Within r2SCAN meta-GGA, magnesium beryllium phosphide (Mg2BeP2) [P3m1, #156] is found to have a cell volume per atom of 17.8 Å³ per atom.
Within r2SCAN, for the best-conducting or the mean polarisation, Sr2Pd6B [Fm-3m] (remark: above a zero of ε1 at 0.73 eV that is too damped to count) is found to have a ħω_p of the lowest plasmon (most conductive polarisation or polarisation average) of 11.75 eV.
calcium yttrium lead hydride (Ca2YPbH4) [P4/mmm, #123] was studied in r2SCAN meta-GGA, where its formation energy from the elements equals -0.74 eV atom⁻¹.
Within a calculation of effective masses (r2SCAN on HSE06's structure, without spin-orbit coupling), strontium mercury oxide (SrHgO2) [R-3m, #166] is found to have a smallest principal effective mass of holes of 0.90 mₑ, a maximum eigenvalue of the hole effective-mass tensor of 2.83 mₑ, an energy separation to the next band at the valence band maximum of 0.00 eV, a smallest vertical gap to the next band up among states near the conduction band edge of 3.55 eV and a minimum energy spacing between the highest and second-highest valence bands near the band edge of 0.00 eV.
Within r2SCAN meta-GGA, titanium tin oxide (TiSnO4) [P2/c, #13] is found to have a high-frequency dielectric constant of 5.28, a frequency of the lowest Γ-point optical mode of 143 1/cm and a highest zone-centre vibrational frequency including the LO shift of 791 1/cm.
NaAs [P212121] was studied in r2SCAN meta-GGA, where its magnetic moment equals 0.00 Bohr magnetons per atom.
YSBr [Pmmn, #59] was studied in r2SCAN meta-GGA, where its high-frequency dielectric constant equals 4.32.
silver magnesium fluoride (AgMgF3) [R-3, #148] was studied in evGW0, where its computed VBM–CBM gap equals 5.78 eV.
Ga2Al2SbAs3 [Fmm2, #42] was studied in r2SCAN+rVV10, where its electron effective mass m* equals 0.15 mₑ.
Na3CrO3F3 [R3, #146] was studied in the Bethe-Salpeter equation (on r2SCAN's bands), where its Bethe-Salpeter binding energy Eb of the first singlet exciton equals 3.639 eV, its energy separation from S1 to the first bright excitonic state equals 1221 meV, its total oscillator strength per unit volume of the lowest-energy bright exciton equals 0.38 per nm³, its first bright exciton's oscillator strength in its most strongly absorbed polarisation equals 0.6 per nm³ and its exciton singlet–triplet splitting equals 605.3 meV.
Within r2SCAN meta-GGA, ZnCl2 (zinc chloride) [R3, #146] is found to have a high-frequency dielectric constant of 2.67.
Within r2SCAN+rVV10, thorium hafnium zirconium nitride (ThHfZr2N4) [R3m, #160] is found to have a magnetic moment of 0.00 Bohr magnetons per atom.
beta-gallium selenide was studied in HSE06 with spin-orbit coupling, where its ΔEg (smallest vertical gap minus band gap, HSE06 with SOC) equals 0.00 eV and its HSE06 energy gap without minus with spin-orbit interaction equals 0.03 eV.
Within r2SCAN meta-GGA, lithium palladium germanide (Li2PdGe) [Fm-3m, #225] is found to have a D_calc of 6.00 g/cm^3, an E_compound − E_competing phases of 172 meV atom⁻¹, an atomization energy per atom of 3.16 eV atom⁻¹ and a density of states at the Fermi energy of 0.30 per eV per atom.
Within optB86b-vdW, SnI2Cl6 [I4/m, #87] is found to have a computed minimum vertical gap between the valence and conduction bands of 0.53 eV.
titanium aluminum silicide (TiAl2Si) [I4/mmm, #139] was studied in r2SCAN meta-GGA, where its D_calc equals 3.64 g/cm^3, its atomization energy per atom equals 4.46 eV atom⁻¹ and its density of states at the Fermi energy equals 0.398 per eV per atom.
Within DFT (PBEsol), thorium gallium germanide (ThGaGe) [P-6m2, #187] is found to have a magnetic moment of 0.00 Bohr magnetons per atom.
Within linear response in PBEsol, FeSi-type PtAl is found to have an electron-phonon coupling constant of 0.16.
rhombohedral gallium fluoride (gap: HSE06, wavelength: 589, thickness: 500) was studied in r2SCAN meta-GGA, where its computed Kane energy EP of the lowest direct interband transition equals 0.00 eV.
Within HSE06 hybrid DFT, lithium manganese iron oxide (LiMn2FeO6) [R3, #146] is found to have a computed minimum vertical gap between the valence and conduction bands of 2.60 eV and a D_calc of 4.91 g/cm^3.
Within phonons alone in r2SCAN, at 300 K, HfIr2Zn [Fm-3m] is found to have an electron mean free path λ at 300 K (r2SCAN) of 78.0 nm.
potassium silver scandium oxide (KAgSc2O4) [P-3m1, #164] was studied in r2SCAN+rVV10, where its D_calc equals 4.60 g/cm^3, its E_compound − E_competing phases equals 0 meV atom⁻¹ and its atomization energy per atom equals 5.80 eV atom⁻¹.
the Hg-Tl compound HgTl3 [R-3m, #166] was studied in r2SCAN+rVV10, where its formation energy from the elements equals 0.01 eV atom⁻¹.
skutterudite rhodium triphosphide was studied in r2SCAN meta-GGA, where its bulk modulus (K) equals 162 GPa, its modulus of rigidity equals 109 GPa and its tensile modulus equals 268 GPa.
NaScF4 [P4/nbm] was studied in DFT (PBEsol), where its formation energy from the elements equals -3.54 eV atom⁻¹.
Co2NiBe5 [I4/mmm] was studied in r2SCAN meta-GGA, where its cell volume per atom equals 8.4 Å³ per atom.
Within DFT (PBEsol), the Dy-Rh-Bi compound DyRhBi [P-62m, #189] is found to have a cell volume per atom of 21.5 Å³ per atom.
Within r2SCAN meta-GGA, palladium silver hydride (Pd2AgH2) [P3m1, #156] is found to have a ξ_clean (r²SCAN) of 1780 nm, a London magnetic penetration depth of the defect-free crystal from r2SCAN of 35 nm, a λep⟨(ħω)²⟩ with the r²SCAN functional of 1819 meV² and a logarithmic moment ω_log of the Eliashberg spectral function at the r2SCAN level of 19.8 meV.
Within r2SCAN+rVV10, Hg2Zn2(SO4)3 [C2/c, #15] is found to have a formation energy from the elements of -1.37 eV atom⁻¹.
FeHfTe [F-43m] was studied in r2SCAN meta-GGA, where its cell volume per atom equals 18.2 Å³ per atom.
Within r2SCAN meta-GGA, K3(CO3)F [R3m, #160] is found to have a formation energy from the elements of -2.14 eV atom⁻¹.
Within DD-r2SCANH with spin-orbit coupling, strontium cadmium zinc phosphide (Sr2CdZn3P4) [Pm, #6] is found to have a DD-r2SCANH minimum direct gap minus fundamental gap of 0.00 eV.